orthorhombic Pb4GeSn3 [Amm2], (010)-plane biaxial strain: -0.8% | DFT (r2SCAN) | density of states within about 0.2 eV of the Fermi level: 0.154 states/eV per atom | energy relative to the unstrained cell: 1.015 meV/atom | mean in-plane stress, positive in tension: -0.582 GPa
rhombohedral Ga3InN4 (gallium indium nitride) [R3m] | GFN1-xTB (tight binding) | volume: 13.9 Å³/atom